DFT results

| compound | symmetry | case | theory | remark | result | experimental value |
|---|---|---|---|---|---|---|
| SrZnB2O5 | C2 | - | Boltzmann equation in r2SCAN | - | ratio of coherence conductivity κ_c to total lattice thermal conductivity κ_L at room temperature (BTE with the r2SCAN functional) 8.54 %; lattice thermal conductivity anisotropy ratio κ_max/κ_min at room temperature (BTE, r2SCAN) 1.97; smallest eigenvalue of the κ_L tensor at room temperature (r2SCAN-BTE) 2.12 W/(m K); mean relative phonon linewidth at room temperature (BTE, r2SCAN) 3.66 %; average κ_L (r2SCAN, 300 K) 2.97 W/(m K) | - |
| CrGeO4 | I41md | - | r2SCAN+U | - | average volume per atom 9 Å³ per atom | - |
| YVO4 | I41/amd | - | DFT-r2SCAN | - | largest principal value of the lattice thermal conductivity tensor at room temperature calculated with the r²SCAN functional 11.30 W/(m K) | - |
| CuZn2InSe4 | I-42m | - | DFT-r2SCAN | - | calculated density 5.49 g cm⁻³; decomposition energy (negative if stable) 5 meV atom⁻¹; atomisation energy per atom 3.12 eV atom⁻¹ | - |
| Ti3InN | Pm-3m | - | DFT-r2SCAN | - | calculated density 6.13 g cm⁻³; decomposition energy (negative if stable) 28 meV atom⁻¹; atomisation energy per atom 5.22 eV atom⁻¹; density of states at the Fermi energy 0.43 per eV per atom | density = 6.15 g/cm³ (cubic, X-ray density) |
| Ca3Si3O8(OH)2 | P-1 | - | DFT-r2SCAN | - | BTE-calculated LTC along the a axis at room temperature using r2SCAN 3.50 W/(m K); lattice contribution to the thermal conductivity along b at room temperature (Boltzmann transport, r2SCAN meta-GGA) 3.43 W/(m K); c-axis lattice thermal conductivity at room temperature from the Boltzmann transport equation with r2SCAN 3.57 W/(m K); phonon mean free path at 50% cumulative lattice thermal conductivity at room temperature (BTE, r2SCAN) 16.7 nm; κ_L (avg., isotopically pure, 300 K, r2SCAN-BTE) 3.60 W/(m K); r2SCAN BTE 4ph share of heat-carrying phonon scattering at room temperature 13.0 % | - |
| CsNaTiO3 | Cmcm | temperature: 300 | DFT-HSE06 | - | κ_ph at room temperature along the most thermally conductive direction, from the BTE at the HSE06 level 6.42 W/(m K); direction-averaged LTC in the isotopically pure limit at room temperature (phonon BTE at the HSE06 level) 3.68 W/(m K); fraction of the scattering of heat-carrying phonons arising from four-phonon (4ph) processes in an HSE06 Boltzmann transport calculation at room temperature 13.0 %; mean free path above which phonons carry half of the heat at room temperature (Boltzmann transport, HSE06) 7.1 nm; 300 K lattice thermal conductivity (LTC) along a from the Peierls–Boltzmann equation using HSE06 2.94 W/(m K); HSE06 phonon thermal conductivity in the b direction at room temperature from Boltzmann transport theory 1.64 W/(m K) | - |
| Nd4AsTe3 | Cmmm | - | r2SCAN+rVV10 | 4f moments left out | net magnetization 0.0 Bohr magnetons per atom | - |
| AuCN | P6mm | - | rev-vdW-DF2 | - | calculated density 7.27 g cm⁻³; decomposition energy (negative if stable) 393 meV atom⁻¹ | density = 7.12 g/cm³ (298 K) |
| Sr3Al2As4 | C2/c | - | DFT-r2SCAN | - | largest principal value of the lattice thermal conductivity tensor at room temperature calculated with the r²SCAN functional 1.94 W/(m K) | - |
| Mg4ZnSe5 | R3m | - | DFT-r2SCAN | - | calculated density 3.63 g cm⁻³; decomposition energy (negative if stable) 13 meV atom⁻¹; atomisation energy per atom 3.43 eV atom⁻¹ | - |
| TbSCl | P21/c | - | r2SCAN+rVV10 | 4f moments left out | net magnetization 0.0 Bohr magnetons per atom | - |